Q: What does DFT-LDA give for the lead mercury sulfide PbHgS₂ in P3m1?
A: The theoretical minimum direct band gap is 0.842 eV.

Q: What does DFT (PBE) give for the lithium lead carbide LiPb₂C₄ in Amm2?
A: The ΔHf is 0.6 eV/atom.

Q: What does LAK give for Sr2RuSnO6 in P4/mmm (remark: doubtful: it includes the strain energy of another functional's geometry)?
A: The ΔHf is -2.3 eV/atom.

Q: What does revPBE give for the chromium manganese zinc carbide Cr₃Mn₃Zn₂C₂ in P4mm (remark: doubtful: it includes the strain energy of another functional's geometry)?
A: The ΔHf is 0.0 eV/atom.

Task: estimate the LDA (VWN) result for the Ta-Ru-Ni-Co compound Ta₂Ru₂NiCo₃ in C2/m.
Answer: electronic DOS in a window of about ±0.2 eV centered on the Fermi energy 1.042 states/eV per atom

Q: What does DFT (PBE) give for GeSiN₂O in Cm (-2.25% biaxial strain in the (001) plane, other dimensions held) (remark: doubtful)?
A: The strain energy Es is 12.42 meV atom⁻¹.

Task: estimate the DFT (PBE) result for the lead germanide PbGe in P6₃mc (remark: doubtful).
Answer: Fermi-surface average of vF 4.441 10⁵ m/s

Task: estimate the MACE-MPA-0 (machine-learned potential) result for SrSc2PbO6 in P4/mmm.
Answer: lowest zone-centre optic mode frequency (negative when imaginary) -113.6 cm^-1

Q: What does DFT (PBE) give for the zirconium titanium nitride Zr₂TiN₃ in C2/m (-2.4% uniaxial strain along [010], other dimensions held)?
A: The electronic DOS in a window of about ±0.4 eV centered on the Fermi energy is 0.360 states/eV per atom, the strain energy Es is 9.719 meV atom⁻¹ and the σ (uniaxial, tension positive) is -11.55 GPa.

Task: estimate the r2SCAN meta-GGA result for the barium bismuth antimonide Ba₄BiSb in I4mm.
Answer: unit-cell edge length a 5.279 angstrom, lattice parameter c 19.14 angstrom, density ρ 5.479 g/cm3, ⟨dNN⟩ 3.593 angstrom, shortest Sb nearest-neighbour distance 3.554 angstrom and longest Sb–neighbour distance in the first coordination sphere 3.833 angstrom

Task: estimate the SevenNet-l3i5 (machine-learned potential) result for the Ni-Cu-Sn compound Ni₅CuSn₆ in P-3m1.
Answer: elastic tensor component C44 50.35 GPa

Q: What does HSE06 hybrid DFT give for Zr3S4Se2 in P-3m1?
A: The theoretical VBM–CBM gap is 1.2 eV.